Calculated properties

crystal & symmetry & case & theory & workfunction [eV] \\
\hline
ordered Sn0.8Ge0.2 & Imma & (112) face & r2SCAN meta-GGA & 4.5 \\
NbIrCu & Pnma & (013) face & r2SCAN meta-GGA & 4.5 \\
TiW2Co & Fm-3m & (331) face & DFT (PBEsol) & 4.3 \\
NaCo9Si4 & I4/mcm & (100) face & r2SCAN meta-GGA & 4.0 \\
RbEuS2 & R-3m & (0001) surface & r2SCAN meta-GGA & 1.8 \\
MoMn & Fd-3m & (211) face & DFT (PBEsol) & 4.2 \\
D019 Fe3Ga & P63/mmc & (0001) surface & r2SCAN meta-GGA & 4.8 \\
Nb2Fe & I4/mmm & (211) face & r2SCAN meta-GGA & 3.7 \\
Mo2Re2H3 & Pbam & (021) face & r2SCAN meta-GGA & 4.5 \\
MnBi2 & P-3m1 & (10-13) surface & r2SCAN+rVV10 & 4.1 \\
YMgCu4 & Cmmm & (131) face & r2SCAN meta-GGA & 3.8 \\
orthorhombic CoTe2 & Pnnm & (010) surface & r2SCAN meta-GGA & 4.7 \\
Zr5Pt3C & P63/mcm & (11-20) face & r2SCAN meta-GGA & 4.2 \\
InSn2Sb & Pmmn & (011) face & r2SCAN+rVV10 & 4.3 \\
CaFe8As24 & Pm-3 & (100) face & r2SCAN meta-GGA & 4.9 \\
Mn4Cu & I4/mmm & (110) face & r2SCAN meta-GGA & 4.6 \\